First-principles data

Formula  Space group  Case  Method  Remark  Result
Al1 As1 B3 N3  Pm  -  DFT (r2SCAN)  without LO-TO splitting  highest zone-center phonon frequency 1116 cm-1
In1 Na1 O4 Si1  I-4  -  DFT (r2SCAN)  -  mean electron effective mass 0.48 m_e
As1 In5 P4  I-4m2  -  hybrid DFT (HSE06)  -  calculated smallest direct gap 1.146 eV
LuAl2Si2 (lutetium aluminum silicide)  P-3m1  -0.8% isotropic strain within the (0001) plane  hybrid DFT (HSE06)  -  volume 19.2 Å³/atom
Ag2 Cd1 Ge1 S4  I-4  +2.25% isotropic strain within the (001) plane  DFT (r2SCAN)  -  energy relative to the unstrained cell 3.201 meV/atom; mean in-plane stress, positive in tension 0.976 GPa
Rb2LuGaBr6 (rubidium lutetium gallium bromide)  R-3  -  DSH+SOC  -  calculated band gap 5.14 eV
Ge1 Si4 Sn3  Cm  -2% [100] uniaxial strain  hybrid DFT (HSE06)  -  calculated band gap 0.33 eV
InSe (indium selenide)  I4/mmm  -  r2SCAN+rVV10  -  density of states within about 0.2 eV of the Fermi level 0.064 states/eV per atom
hexagonal close-packed Zr  -  -  DFT (r2SCAN)  -  density of states within about 0.4 eV of the Fermi level 1.024 states/eV per atom; Drude plasma energy (mean over directions) 4.056 eV; Drude plasma energy (in the basal plane) 3.935 eV; Drude plasma energy (along c) 4.288 eV; resistivity times mean free path, ρλ (mean over directions) 14.69 10⁻¹⁶ Ω m²; resistivity times mean free path, ρλ (in the basal plane) 16.64 10⁻¹⁶ Ω m²
Al2 B2 Ga1 N5  Cm  [001]–[010] shear strain: +1.8%  DFT-PBEsol  without LO-TO splitting  highest zone-center phonon frequency 993 cm-1
TaW2Mo  Imm2  -  MACE-MPA-0 (machine-learned potential)  without LO-TO splitting  highest zone-center phonon frequency 229 cm-1
AuSn2Sb (gold tin antimonide)  R-3m  -  DFT (LDA)  -  formation energy -0.11 eV/atom
intermetallic ScAg5  P4/mmm  -  r2SCAN+rVV10  -  density of states within about 0.2 eV of the Fermi level 0.399 states/eV per atom
MgAu2ZnIn  P3m1  -  AM05  -  density of states within about 0.2 eV of the Fermi level 0.259 states/eV per atom
S1 Se1 Te2 Zr2  P3m1  -0.5% [11-20] uniaxial strain  rVV10  -  volume 27.9 Å³/atom
Heusler ZrCu2In  -  pressurized to 4 GPa  DFT-PBEsol  -  elastic constant C44 87.37 GPa; Poisson's ratio (Hill average) 0.321; longitudinal speed of sound in a polycrystal 5.117 km/s; transverse speed of sound in a polycrystal 2.629 km/s; elastic Debye temperature 351.4 K